Calculated properties

Q: What does PBEsol give for FeCo2MnNi4 (space group P-4m2)?
A: The electronic density of states near the Fermi level (within about 0.2 eV) is 1.026 states/eV per atom, the near-E_F spin polarization is -9.76 % and the maximum site-projected spin moment is 2.882 μB.

Q: What does PBE+D3(BJ) give for WAsBr (space group P-6m2)?
A: The electronic density of states near the Fermi level (within about 0.2 eV) is 0.746 states/eV per atom.

Task: estimate the PBE result for AuCrTe2 (space group P-3m1) (-2% biaxial strain in the (11-20) plane).
Answer: electronic density of states near the Fermi level (within about 0.2 eV) 0.367 states/eV per atom, mean Fermi speed 5.134 10⁵ m/s, near-E_F spin polarization 25.75 %, maximum site-projected spin moment 3.197 μB, E(ε) − E(0) 4.807 meV atom⁻¹ and mean biaxial stress (tension positive) -1.568 GPa

Q: What does r2SCAN give for PbTiCSn (space group Pmm2) (2 GPa)?
A: The electronic density of states near the Fermi level (within about 0.2 eV) is 0.529 states/eV per atom.

Q: What does PBE give for Sr2TiCrO6 (space group P4/mmm) ((001) biaxial strain, ε = -0.75%)?
A: The electronic density of states near the Fermi level (within about 0.2 eV) is 0.307 states/eV per atom, the near-E_F spin polarization is 99.54 %, the maximum site-projected spin moment is 1.849 μB, the E(ε) − E(0) is 1.457 meV atom⁻¹ and the mean biaxial stress (tension positive) is -2.588 GPa.

Q: What does PBEsol give for Sc2PbSnO6 (space group P4/mmm) (remark: doubtful: two programs disagree under PBEsol)?
A: The electronic density of states near the Fermi level (within about 0.2 eV) is 0.867 states/eV per atom.

Q: What does r2SCAN give for RuRh (space group C2) ((010) plane strained biaxially by +1%, remaining dimensions unchanged)?
A: The electronic density of states near the Fermi level (within about 0.2 eV) is 0.967 states/eV per atom, the E(ε) − E(0) is 5.890 meV atom⁻¹ and the mean biaxial stress (tension positive) is 7.139 GPa.

Q: What does TPSS give for ScTi3C4 (space group Cmmm) ((010) plane strained biaxially by +3%, remaining dimensions unchanged)?
A: The electronic density of states near the Fermi level (within about 0.2 eV) is 0.285 states/eV per atom.